DFT results

fourth intermediate in the aqueous cleavage of the Si-N bond of Si(NH2)2F-NHSiH3 (a cluster model of silicon nitride) by water (helped by H2SO4), 3 further explicit waters, etchant at 1 mol/L, its parts already together, associative path; at this point: adduct; ωB97M-V/SMD//B3LYP-D4; Si-N Wiberg bond order (bond to the leaving group) 0.68; q_IAO(central Si) 1.79 e; IAO-derived partial atomic charge on the N being displaced -1.19 e
wurtzite OZn (P6_3mc, no. 186), V_O, ground-state structure at each charge state q; hybrid DFT (HSE06) (remark: not checked against measurements); defect relaxation volume for q = 0 -7.8 Å3; biaxial strain coefficient of the formation energy, (001) plane, tensile strain positive, charge state q = 0 80 meV/%; dE_f/dε (uniaxial stress ∥ [100], tensile ε > 0, q = 0) 22 meV/%
gas-phase dissociative electron attachment e⁻ + 2-C5F8 → CF3CCCF2CF2 + F⁻, parent molecule: octafluoro-2-pentyne; PBE0-D3(BJ)//ωB97X-D3(BJ) (remark: not checked against measurements); thermochemical threshold at 0 K 1.91 eV
the reaction SiCl2N(C(CH3)(NCH(CH3)2))(CH(CH3)2)* → iPr-amd* + SiCl2* on Ni-terminated δ-Ni2Si(100) (axes b < a < c), iPr-amd: N,N'-diisopropylacetamidinate; harmonic transition-state theory on optB88-vdW//rev-vdW-DF2 (remark: the same calculation in rev-vdW-DF2 missed its lab check on barriers); log10 of the forward rate constant in s⁻¹ at 200 °C 6.7; log10 of the forward rate constant in s⁻¹ at 300 °C 7.7; log10 of the forward rate constant in s⁻¹ at 400 °C 8.4; log10 of the reverse rate constant in s⁻¹ at 300 °C, per site at unit coverages 6.6
clean Ru(0001), surface Ru atom (bonded to 9 Ru, and to Cl and W of the adsorbate; 0.1 Å above the adsorbate-free surface's top heavy atom; one of 2 alike) beside reacted WCl5 (split into Cl3W (on Ru) and 2 × Cl (on Ru)), adsorbate coverage of 0.99 per nm²; r2SCAN+rVV10 (remark: other products may be lower); smallest bond length d(Ru–Ru) 2.60 angstrom; maximum bond distance r_max(Ru–Ru) 2.90 angstrom; distance from surface Ru to the bonded Cl atom of the adsorbate 2.48 angstrom; distance from surface Ru to the bonded W atom of the adsorbate 2.58 angstrom
In-Ga-Zn oxide (amorphous, 5:1:6 metal atomic ratio), O atom (bonded to 2 In and 2 Zn; 2.83 Å from the defect) at interstitial H (charge -1; as a hydroxyl; nearest metals Zn at 2.4 Å, Zn at 2.5 Å, In at 2.6 Å, In at 2.6 Å and In at 3.1 Å); DFT (r2SCAN) (remark: not checked against measurements; a learned potential made the glass; it may ionize in a larger cell; metals trap two of the electrons, and in HSE06 such forms are almost never as stable as charge +1; includes a lasting rearrangement of the glass; without the cell's charged background, about 0.2 eV higher per unit of positive charge; with the core hole its sign may differ); initial-state O 1s core-level shift (CLS) from the mean O binding energy in the defect-free film -0.30 eV; O 1s binding energy shift in the initial-state approximation, relative to the same atom without the defect -0.14 eV
dissociation of adsorbed Si3H8 to adsorbed SiH3SiH2SiH2 and H on Sc/Si-terminated ScSi(010) (unit cell with c < a < b); harmonic transition-state theory on optB88-vdW//rev-vdW-DF2 (remark: the same calculation in rev-vdW-DF2 missed its lab check on barriers; it probably has a faster way to split); log10 of the forward rate constant in s⁻¹ at 200 °C 12.8; log10 of the forward rate constant in s⁻¹ at 300 °C 12.9; log10 of the forward rate constant in s⁻¹ at 400 °C 13.0; log10 of the reactive sticking coefficient at 300 °C 0.0
N on O's site in amorphous In-Ga oxide (In:Ga = 1:1), at an O site originally bonded to Ga at 1.89 Å, Ga at 1.92 Å, In at 2.16 Å, Ga at 2.20 Å; DD-PBE0 (remark: a learned potential made the glass; not checked against measurements, and a related check on crystals missed; one site in one model; includes a lasting rearrangement of the glass); (1+/1-) charge transition level below the CBM 1.33 eV; (1+/1-) charge transition level above the VBM 2.41 eV
single F-for-O substitution in an amorphous oxide with cation composition In:Ga:Zn = 10:1:1, O site with original O–In bond lengths of 2.15, 2.15, 2.21 and 2.21 Å, EF at the CBM, referenced to ½F2 and ½O2; HSE06 (relaxed in HSE06) (remark: a learned potential made the glass; not checked against measurements; one site in one model); formation energy in charge state +1 -0.78 eV; formation energy in charge state -1 2.95 eV
B-doped wurtzite AlN with B on 16.7% of cation sites, filling adjacent (0001) planes one after another, relaxed lattice, Al40B8N48 simulation cell, single ferroelectric domain; DFT-PBEsol (remark: not checked against measurements); e33 piezoelectric coefficient 1.69 C m⁻²; e31 piezoelectric coefficient -0.43 C m⁻²; e15 piezoelectric coefficient -0.37 C m⁻²; thin-film piezoelectric stress constant e31,f (clamped) -0.94 C m⁻²
a-Hf2Si2O5N2, reaction Hf-O + HF → Hf-F + H-O of one molecule with one Hf-O bond, at one 1.89 Å bond picked as typical, with the attacked Hf bonded to 3 O and 2 N, and the leaving O to 1 Si and 1 Hf at an angle of 157° to the bond; r2SCAN+rVV10 (remark: barely checked against measurements; a learned potential made the glass; probably about 0.2 eV too low, to judge by coupled cluster on molecules; the search is unsure in glasses with a metal; the attacked bond doesn't fully break); energy of the transition state with respect to the separated reactants (free molecule and glass) 0.32 eV; Ea (from the molecule's lowest state next to the bond) 0.94 eV
Si27C18O45H54 model of porous organosilicate glass (SiCOH) with two methyls for every three silicon atoms, reaction Si-O + NH3 → Si-NH2 + H-O of one molecule with one Si-O bond, at one Si–O–Si linkage of 131°, 1.64 Å breaking bond selected for a low-energy saddle point, target Si bonded to 3 O and 1 C, leaving O to 2 Si; r2SCAN+rVV10 (remark: the glass is a bond-switching model); ΔE_ZPE (free gas + empty glass → pre-reactive complex) 0.06 eV; ZPE of the transition state minus that of the free gas and the empty glass 0.09 eV; reaction-energy zero-point correction ΔZPE (free gas and pristine glass as reference) 0.08 eV
a-SiO2 with an OH site density of 4.1 sites/nm², reaction O-H* + Mo(cht)(CO)3 → O-Mo(CO)3(cht·H)* (Mo(cht)(CO)3 = tricarbonyl(cycloheptatriene)molybdenum) at a full inhibitor layer of acetic acid (bound by AcOH + OH* → C2H3O2* + H2O; 3.4 per nm²), cell footprint 1.45 nm²; rev-vdW-DF2//r2SCAN+rVV10 (remark: not checked against measurements; one patch of a glass that a learned potential made; the slab has a lower form); ETS relative to the separated reactants 1.26 eV; activation energy from the adsorbed state 1.90 eV; change in transition-state energy on inhibition, inhibited minus uninhibited, most favourable site on each surface 1.22 eV; ΔEr for forming the adsorbed products from the non-interacting reactants 0.99 eV
gas-phase reaction Sn(NEt2)4 → Sn(NEt2)3 + NEt2; ωB97M(2)//PBE0-D3(BJ) (remark: not checked against measurements); reaction enthalpy for bond cleavage at 298 K 249.3 kJ/mol
SiO2 on Si(001) (model 2), O atom (bonded to 2 Si at 1.62 to 1.64 Å with an angle of 144°; 3.5 Å from the defect's centre; 2.8 Å into the Si from the interface) at a regular Si-Si bond with added H (charge 0; spin moment 1 μB; 1.8 Å into the Si from the interface) in a stack; PBEsol ΔSCF on HSE06 geometries (remark: atoms' shifts narrowly missed their lab check; one small model of the interface; the mean of any spin-split line; atoms move off their sites; the passivant doesn't stay bonded at the defect; the named bond stays whole, and another breaks; includes this model's interface dipole); O 1s chemical shift from the average binding energy in the bulk-like region of the amorphous SiO2 in the absence of the defect -1.58 eV
gaseous [Hf(NHMe)4]2; PBE0-D3(BJ); dipole moment 1.40 D; highest occupied molecular orbital (HOMO) energy -5.88 eV; calculated HOMO-LUMO separation 5.39 eV; zero-point vibrational correction 1132.5 kJ/mol; standard molar entropy S°_m(298 K) 824 J/(mol K); harmonic frequency of the strongest IR band 2973 cm^-1